Simulation summary

With DD-PBE0 on HSE06 geometries, we obtain for S replacing C adjacent to Ti replacing Si (SC–TiSi) in 4H-SiC (4H polytype, charge 0, spin 1, on the quasi-cubic site of C and the quasi-cubic site of Si, about C3v symmetry, nucleus: Si with 3 C at 1.84 to 1.86 Å and 1 S at 2.16 Å, 3.73 Å from the atom with the most spin, mean of 3 alike) (remark: the isotropic part lacks core polarization) an isotropic ²⁹Si hyperfine coupling a of -24.8 MHz and an axial ²⁹Si hyperfine coupling b (A∥ = a + 2b) of -1.75 MHz.

Calculations on Ir(acac)(CO)₂_ad → Ir(CH₃C(O)CC(CH₃)O)(CO)₂_ad + H_ad on iridium (111) bearing 5.0 preadsorbed C₂H₅ per nm² (1.61 nm² cell, acac: acetylacetonate) with RPBE//rev-vdW-DF2 (remark: the barrier may be too low, as DFT didn't follow the whole path; DFT didn't follow the whole path; the reactant is unbound in this method, so this means little) yield an activation barrier from the adsorbed reactant of 1.87 eV.

Calculations on the SiI-elimination step cyclo[CH(SiI)CHCHCHCH]* → (Cp)* + SiI* on a Mo/Si-terminated tetragonal MoSi₂(110) slab with harmonic transition-state theory on rev-vdW-DF2 (remark: this method missed its lab check on barriers; the saddle has no imaginary mode on a rigid slab; the barrier may be too low, as DFT didn't follow the whole path; a much lower path may exist) yield a log10 of the forward rate constant in s⁻¹ (200 °C) of 0.8, a log10 of the forward rate constant in s⁻¹ (300 °C) of 3.2, a log10 of the forward rate constant in s⁻¹ (400 °C) of 4.8 and a log10 of the backward rate constant in s⁻¹ (300 °C, per site at unit coverages) of 5.4.

With transition-state theory on r2SCAN+rVV10, we obtain for one He atom on free-standing monolayer h-BN with a divacancy (remark: not checked against measurements; rough, by a factor of ten or more; no tunnelling) a log10 of the rate of crossing the barrier through the sheet in s⁻¹ (per opening, from the gas at 1 bar, 25 °C) of -19.1, a log10 of the prefactor for crossing the barrier through the sheet in s⁻¹ (per opening, from the gas at 1 bar, 25 °C) of 6.1, a log10 of the rate of crossing the barrier through the sheet in s⁻¹ (per opening, from the gas at 1 bar, 400 °C) of -4.7 and a log10 of the prefactor for crossing the barrier through the sheet in s⁻¹ (per opening, from the gas at 1 bar, 400 °C) of 6.5.

With LAK on r2SCAN geometries, we obtain for Ge-substituted R3m InGaZnO₄ (Ga-site fraction 4%, dopant density 4.9×10²⁰ cm⁻³) (crystal with separate Ga and Zn layers, neutral dopants in a periodic supercell, undoped r2SCAN lattice parameters, without SOC) (remark: not checked against measurements) a Fermi level above the conduction band edge (undoped host with as many electrons in jellium) of 0.763 eV.

Calculations on Si₂H₆ on the chlorinated monoclinic HfO₂(1̄11) slab, terminal Cl at 2.3 nm⁻² and bridging Cl at 6.9 nm⁻² (not dissociated, surface concentration 0.76E14 cm-2) with r2SCAN+rVV10 (remark: some Bader basins are ill defined) yield a net Bader charge on the adsorbate of 0.01 e.

Calculations on Ge replacing Ta (GeTa) in N3 Ta4 (#139) (vacancy-ordered rock-salt structure, lowest-energy inequivalent site) with RPBE on r2SCAN geometries (remark: not checked against measurements) yield a solution energy (against bulk Ge and bulk Ta) of 2.10 eV.

Calculations on Bi on a lattice site adjacent to S on a lattice site (BiGe–SGe) in Ge (at the measured lattice, charge +1, atom: Ge with 1 S at 2.40 Å and 3 Ge at 2.44 to 2.47 Å, 2.4 Å from the defect) with r2SCAN ΔSCF (remark: such values missed their lab check; one k-point can split like atoms by about 0.3 eV) yield a core-level Ge 2p binding-energy shift (relative to the perfect crystal) of 0.71 eV, an initial-state part of the Ge 2p shift (relative to the perfect crystal) of 0.72 eV and a final-state (screening) part of the Ge 2p shift (relative to the perfect crystal) of -0.01 eV.

Calculations on Al replacing Si adjacent to Zr replacing Si (AlSi–ZrSi) in quartz (SiO₂) (#154) (spin-polarized, total moment 2 μB at charge state +1 and 1 μB at charge state 0, not the lowest-energy structure but a metastable one at charge state +1) with HISS (remark: the same atoms are lower as another defect; a real capture probably passes through an excited state; from an extrapolated curve; such barriers missed their lab check, and real ones can be far lower) yield a Marcus capture barrier (hole capture at charge 0) of 0.12 eV.

With LAK on r2SCAN geometries, we obtain for an In atom (neighbours O at 2.06, 2.08 and 2.14 Å; H at 1.82 Å; nearest metal In at 3.33 Å; 1.82 Å from the defect) at an O vacancy holding two H (charge 0; as two H on metals; the missing O was bonded to 3 In; nearest metals In at 2.2 Å, In at 2.3 Å, In at 2.4 Å, In at 3.2 Å and In at 3.2 Å) in In₂O₃ in the amorphous phase (remark: such values missed their lab check, which had only other elements; a learned potential made the glass; the sign means little, as η is near 1) a quadrupole coupling C_Q of ¹¹⁵In of -265 MHz and a field-gradient asymmetry η of 0.91.

With r2SCAN ΔSCF on r2SCAN+rVV10 geometries, we obtain for an F atom (in C5HF6O2; bonded to C; 1.6 Å above the adsorbate-free surface's top heavy atom; one of 2 alike) of reacted hexafluoroacetylacetone (enol) (split into C5HF6O2 (on Y) and H (on O)) on fluorinated bixbyite Y2O3(111), with 3.1 bridging F per nm² (coverage 0.52 per nm²) (remark: its lab check passed, but had no case like this; other products may be lower) a core-level F 1s binding energy (from the vacuum level of the adsorbate-free surface, calibrated to one measured line) of 693.58 eV.

With r2SCAN with a full core hole, we obtain for an O atom (neighbours Ga at 1.83 Å (which has 4 O), Zn at 1.99 Å (4 O), Zn at 2.02 Å (4 O), Zn at 2.27 Å (5 O)) in amorphous Ga-Zn mixed oxide with a molar Ga-to-Zn ratio of 1:5 (defect-free, melt-quenched sample 6, broadened by 1 eV, energy scale aligned to the experimental peak of ZnO) (remark: such values missed their lab check; a learned potential made the glass) an onset of the O K-edge absorption (where the cross-section reaches 0.25 Mb) of 531.79 eV, a centroid of the O K-edge absorption (over 528 to 548 eV) of 538.56 eV and a peak energy of the O K-edge absorption (the only peak) of 537.5 eV.